DFT results

We ran HSEsol on Pb4HfZrTi2O12 (I4mm) (remark: doubtful: it includes the strain energy of another functional's geometry) and found that its energy of mixing ΔE_mix (reference states: Pb2ZrTiO6 and Pb2HfTiO6, both in space group P4mm) is 0.080 meV/atom.